compound; symmetry; functional; remark; enthalpy of formation [eV per atom]
In3PAs2; P3m1, no. 156; r2SCAN; doubtful: it includes the strain energy of another functional's geometry; -0.38
CdHgAsBr; R3m, no. 160; r2SCAN; -; -0.33